At the transition-state theory with Eckart tunneling on PBE0-D3(BJ)//ωB97X-D3(BJ) level, the abstraction reaction SiHCl3 + Cl → SiCl3 + HCl in the gas phase (remark: overstated, as the saddle lies below the reactants) shows a log10 of the rate constant in cm³ molecule⁻¹ s⁻¹ (100 °C, high-pressure limit) of -10.9, a log10 of the rate constant in cm³ molecule⁻¹ s⁻¹ (200 °C, high-pressure limit) of -10.9, a log10 of the rate constant in cm³ molecule⁻¹ s⁻¹ (300 °C, high-pressure limit) of -11.0 and a log10 of the rate constant in cm³ molecule⁻¹ s⁻¹ (400 °C, high-pressure limit) of -11.0.
According to transition-state theory with Eckart tunneling on CCSD(T)//ωB97X-D3(BJ), gas-phase abstraction from AlCl3 by SiH3 to form AlCl2 and SiH3Cl (remark: this method's rates of abstraction were about tenfold off measurements) has a log10 of the rate constant in cm³ molecule⁻¹ s⁻¹ (100 °C, high-pressure limit) of -18.4, a log10 of the rate constant in cm³ molecule⁻¹ s⁻¹ (200 °C, high-pressure limit) of -17.3, a log10 of the rate constant in cm³ molecule⁻¹ s⁻¹ (300 °C, high-pressure limit) of -16.6 and a log10 of the rate constant in cm³ molecule⁻¹ s⁻¹ (400 °C, high-pressure limit) of -16.1.
At the transition-state theory with Eckart tunneling on r2SCAN-D4//ωB97X-D3(BJ) level, the gas-phase reaction MoO2Cl2 + H2O2 → MoO2(OOH)Cl + HCl (remark: the same calculation in ωB97M-V missed its lab check on rates) shows a log10 of the rate constant in cm³ molecule⁻¹ s⁻¹ (100 °C, high-pressure limit) of -18.3, a log10 of the rate constant in cm³ molecule⁻¹ s⁻¹ (200 °C, high-pressure limit) of -17.5, a log10 of the rate constant in cm³ molecule⁻¹ s⁻¹ (300 °C, high-pressure limit) of -17.0 and a log10 of the rate constant in cm³ molecule⁻¹ s⁻¹ (400 °C, high-pressure limit) of -16.5.
At the transition-state theory with Eckart tunneling on PW6B95-D3(BJ)//ωB97X-D3(BJ) level, the gas-phase oxidative addition WCp2 + NH3 → WH(NH2)Cp2 (remark: the same calculation in ωB97M-V missed its lab check on rates; needs a change of spin, so may be far slower; may be far slower at low pressure; strong spin-orbit coupling is left out) shows a log10 of the rate constant in cm³ molecule⁻¹ s⁻¹ (100 °C, singlet path, high-pressure limit) of -17.7, a log10 of the rate constant in cm³ molecule⁻¹ s⁻¹ (200 °C, singlet path, high-pressure limit) of -17.0, a log10 of the rate constant in cm³ molecule⁻¹ s⁻¹ (300 °C, singlet path, high-pressure limit) of -16.4 and a log10 of the rate constant in cm³ molecule⁻¹ s⁻¹ (400 °C, singlet path, high-pressure limit) of -16.0.
According to transition-state theory with Eckart tunneling on r2SCAN-D4//ωB97X-D3(BJ), the gas-phase ligand exchange SiH2I2 + SiH2Cl2 → SiH2ClI + SiH2ClI (remark: not checked against measurements) has a log10 of the rate constant in cm³ molecule⁻¹ s⁻¹ (100 °C, high-pressure limit) of -35.3, a log10 of the rate constant in cm³ molecule⁻¹ s⁻¹ (200 °C, high-pressure limit) of -30.9, a log10 of the rate constant in cm³ molecule⁻¹ s⁻¹ (300 °C, high-pressure limit) of -28.1 and a log10 of the rate constant in cm³ molecule⁻¹ s⁻¹ (400 °C, high-pressure limit) of -26.1.
At the transition-state theory with Eckart tunneling on r2SCAN-D4//ωB97X-D3(BJ) level, the gas-phase abstraction RhCl(PF3)2 + H → Rh(PF3)2 + HCl (remark: not checked against measurements; in ωB97M-V at 300 °C it's limited by collisions, so only an upper bound; part of the path wasn't followed, so the barrier may be higher; overstated, as the saddle lies below the reactants) shows a log10 of the rate constant in cm³ molecule⁻¹ s⁻¹ (100 °C, high-pressure limit) of -8.7, a log10 of the rate constant in cm³ molecule⁻¹ s⁻¹ (200 °C, high-pressure limit) of -8.6, a log10 of the rate constant in cm³ molecule⁻¹ s⁻¹ (300 °C, high-pressure limit) of -8.6 and a log10 of the rate constant in cm³ molecule⁻¹ s⁻¹ (400 °C, high-pressure limit) of -8.5.
At the transition-state theory with Eckart tunneling on ωB97M-V//ωB97X-D3(BJ) level, gas-phase Si2H6 oxidative addition at (acac)Ir(COD) forming (acac)Ir(SiH3)2(COD) (acac: acetylacetonate, cod: 1,5-cyclooctadiene) (remark: this method missed its lab check on rates; may be far slower at low pressure) shows a log10 of the rate constant in cm³ molecule⁻¹ s⁻¹ (100 °C, high-pressure limit) of -21.3, a log10 of the rate constant in cm³ molecule⁻¹ s⁻¹ (200 °C, high-pressure limit) of -20.0, a log10 of the rate constant in cm³ molecule⁻¹ s⁻¹ (300 °C, high-pressure limit) of -19.2 and a log10 of the rate constant in cm³ molecule⁻¹ s⁻¹ (400 °C, high-pressure limit) of -18.5.
At the transition-state theory with Eckart tunneling on ωB97M-V//ωB97X-D3(BJ) level, the gas-phase reaction between SiHCl3 and SiF2 yielding the insertion product SiHF2SiCl3 (remark: this method missed its lab check on rates; may be far slower at low pressure) shows a log10 of the rate constant in cm³ molecule⁻¹ s⁻¹ (100 °C, high-pressure limit) of -32.9, a log10 of the rate constant in cm³ molecule⁻¹ s⁻¹ (200 °C, high-pressure limit) of -29.0, a log10 of the rate constant in cm³ molecule⁻¹ s⁻¹ (300 °C, high-pressure limit) of -26.4 and a log10 of the rate constant in cm³ molecule⁻¹ s⁻¹ (400 °C, high-pressure limit) of -24.6.